First-principles data

We ran DD-RSH-CAM on an interstitial K atom in Mg₃CdTe₄ in P4̄3m, #215 (alloy with an ordered atomic arrangement) and found that its K–Mg nearest-neighbour bond length for charge +1 is 3.08 angstrom.